rutile GeO₂, Ru_{Ge} center, charge +1, spin 3/2, about D2h symmetry by PBEsol on HSE06 geometries (remark: not a gapped ground state in this method) => total germanium spin population 0.05 electrons, total oxygen spin population 1.14 electrons, total ruthenium spin population 1.81 electrons